Within PBE, ordered Ga₀.₅Al₀.₅As [C222] is found to have a lattice constant a of 5.739 Å, a lattice constant b of 17.23 Å, a lattice constant c of 5.741 Å, a density of 4.327 g/cm³ and a mean distance to the nearest neighbour of 2.483 Å.
Within PBEsol, intermetallic CoAgAl₂ [P4/mmm] (-3% (001) biaxial strain) is found to have a lattice constant a of 2.764 Å, a lattice constant c of 7.022 Å, a density of 6.832 g/cm³, a mean distance to the nearest neighbour of 2.513 Å, a shortest distance from Co to its first shell of neighbours of 2.430 Å and a longest distance from Co to its first shell of neighbours of 2.430 Å.